Within r2SCAN meta-GGA, the neutral gallium vacancy in GaSb (gallium(III) antimonide) in P3m1 (36-site supercell) is found to have a computed largest gap near E_F of 0.287 eV and a computed energy gap between occupied and unoccupied states of 0.000 eV. In experiments on undoped GaSb (phase not stated), the band gap is 0.7 eV (300 K, bulk).